1. Sn(SO4)F2(101) surface (P21/c, No. 14): HSE06, as a correction to r2SCAN+rVV10 (remark: about 0.7 eV less on a face of like energy) IP (HSE06) 11.89 eV, E_vac − E_CBM (HSE06, most stable face) 5.92 eV